DFT results

HSE06 hybrid DFT predicts that interstitial C near the interface of HfO2/SiO2 on Si(001) (model 2) (0.1 Å into the amorphous SiO2 from interface 3, the second interface of SiO2 with HfO2, bonded to 2 O + 1 Si at charge +2, bonded to 1 Hf + 1 O + 1 Si at charge -1) (remark: one site in one model; a metastable level; includes a wider rearrangement of the stack; not converged with the cell's size; this method missed its lab check) has a +2/+1 CTL with respect to the VBM of Si of 0.68 eV, a trap depth below the Si conduction band, +2/+1 transition of 0.44 eV, an ε(+2/+1) − E$_{VBM}$, a-HfO$_2$ of 3.43 eV, a trap depth below the conduction band of amorphous HfO$_2$, +2/+1 transition of 2.13 eV, an ε(+2/+1) − E$_{VBM}$, a-SiO$_2$ of 4.27 eV and a trap depth below the conduction band of amorphous SiO$_2$, +2/+1 transition of 3.20 eV.
r²SCAN+rVV10//rev-vdW-DF2 gives the dissociation of adsorbed CH$_3$N(C)CH$_2$CHCH$_2$ into adsorbed CH$_3$N(C)CH$_2$CCH$_2$ and H on Ni(111) (remark: not checked against measurements) a reaction energy at infinite separation of the adsorbed species of 0.11 eV.
RPBE//rev-vdW-DF2 predicts that the AlH(CH$_3$)$_2$* → AlH(CH$_3$)* + CH$_3$* step on Al-terminated Al$_3$Ta(110) already holding 3.6 N(CH$_3$)$_2$* per nm² (cell cross-section 1.4 nm^2) (remark: the layer rearranges into a higher form than its reference, and a lower one may exist; any barrier to entering the layer is left out; only an estimate, as no saddle converged) has an apparent activation energy relative to the gas-phase reactant of 0.37 eV.
DFT (PBEsol) predicts that AlN [No. 216] ([100] tensile deformation with full transverse and shear relaxation) has a true stress at 1% tensile strain of 1.82 GPa, a true stress at 2.5% tensile strain of 4.80 GPa, a true stress at 5% tensile strain of 10.4 GPa, a true stress at 7.5% tensile strain of 16.7 GPa, a true stress at 10% tensile strain of 23.5 GPa and a true stress at 12.5% tensile strain of 30.6 GPa.
ωB97X-D3(BJ) predicts that the transition structure for gas-phase silyl-group transfer between SiBr$_4$ and SiH$_2$Cl$_2$ to form SiHCl$_2$SiBr$_3$ and HBr (on the S = 0 spin surface) has a modulus of the imaginary frequency ω‡ of 958 cm⁻¹, a length of the additional Br-Si bond between the two reactants of 3.55 Å, a MBO(Br–Si) for the additional bond between reactants 1 and 2 of 0.12, a length of the additional Si-H bond between the two reactants of 1.67 Å, a MBO(Si–H) for the additional bond between reactants 1 and 2 of 0.32 and a net charge of the first reactant fragment from Hirshfeld population analysis of -0.13 e.
DFT-LDA predicts that perovskite CaTiO3 with 1 Bi for Ca and 1 Li for Ca in 8 formula units (lowest arrangement found, stress-free, space group Pm, pseudocubic axes a ≤ b ≤ c) (remark: not checked against measurements; the perovskite cell's tilts and polarity may come from its cation order; the cell is polar, so this may be a frozen ferroelectric's response; includes local shifts around the defects) has a formal-charge ionic polarization of 20.3 μC/cm².
r²SCAN on HSE06 geometries gives Co on Hf's site in HfZrO4 [Pc] (polar orthorhombic phase, Hf and Zr in alternate (001) planes, charge -3, spin 1, about C1 symmetry, nucleus: O with 2 Zr at 1.97 to 2.04 Å, 1 Co at 2.02 Å and 1 Hf at 2.88 Å, 2.02 Å from the atom with the most spin) (remark: the sign means little, as η is near 1) a ¹⁷O quadrupolar coupling constant C$_Q$ of -1.71 MHz.
HSE06 on r²SCAN geometries predicts that a Ga atom (bonded to 4 O; to 5 O without the defect; 3.92 Å from the defect) at interstitial H (charge -1; as a hydroxyl; nearest metals Zn at 2.4 Å, Ga at 2.4 Å, Ga at 2.4 Å, Ga at 2.5 Å and Ga at 2.7 Å) in In-Ga-Zn oxide (amorphous, 1:4:1 metal atomic ratio) (remark: such values missed their lab check; a learned potential made the glass; metals trap two of the electrons, and in HSE06 such forms are almost never as stable as charge +1; includes a lasting rearrangement of the glass; the sign means little, as η is near 1) has a NQCC C_Q for Ga-71 of 22.8 MHz.